DFT results

Formula; System; Functional; Nearest-neighbor O-Ru distance (shortest) [Å]; net atomic charge of the O solute from Bader analysis [e]; V_Vor of solute O [Å³]
O interstitial at the asymmetric 64° (8 -9 1 12)/(3 2 -5 -18) grain boundary in hcp Ru; 159 sites prescreened with a machine-learned potential, this one at rank 30 from the most stable, 0.8 solute atoms per square nanometre; r²SCAN; 1.95; -0.98; 10.4